{"formula": "tetragonal Sn₃MgSr", "sg": "I-4m2", "xc": "DFT-r2SCAN", "abs. cross section per particle volume (small sphere in water, 400–700 nm) [μm²/μm³]": 8.9, "abs. cross section per particle volume (small sphere in water, 700–1350 nm) [μm²/μm³]": 4.1}
{"formula": "triclinic NbTeS₄", "sg": "P-1", "xc": "r2SCAN+rVV10 shifted to the HSE06 gap", "refractive index at 589 nm in a direction 52° from the b axis": 2.53, "refractive index at 589 nm in a direction 40° from the b axis": 2.93, "index of refraction at 589 nm for light polarized 22° from the c-axis": 3.34}
{"formula": "Ba2Rh2Sn", "sg": "C2/c", "xc": "DFT-r2SCAN", "number of 5p electrons per barium atom in filled states": 5.9, "normalized first moment of the occupied Ba 5p projected density of states about E_F [eV]": -13.54, "number of 4d electrons per rhodium atom in filled states": 8.7, "normalized first moment of the occupied Rh 4d projected density of states about E_F [eV]": -1.76, "number of 5s electrons per tin atom in filled states": 1.6, "normalized first moment of the occupied Sn 5s projected density of states about E_F [eV]": -7.45}
{"formula": "orthorhombic CuYSrTe₂S", "sg": "Cmcm", "xc": "r2SCAN+rVV10", "shear modulus of elasticity [GPa]": 33.6, "elastic modulus [GPa]": 83.3, "Poisson's ratio (μ)": 0.24, "theoretical density [g/cc]": 5.59, "bulk modulus (K) [GPa]": 53.2, "universal elastic anisotropy index": 0.17}